Computed values

Q: What does r2SCAN meta-GGA give for Cu on the Si site at the coincidence interface between tetragonal WSi2(110) and N-terminated TiN(111) (area per solute 0.71 nm², supercell with 4:9 surface cells, rotation angle 0.2°, in-plane strains in TiN of 1.2% and 0.4%) (remark: not checked against measurements; an idealized interface, with no sites tried inside the TiN; the fracture surfaces are metastable)?
A: The energy to move a solute from a substitutional site in bulk WSi2 to the WSi2 fracture surface (negative if bound) is -0.24 eV.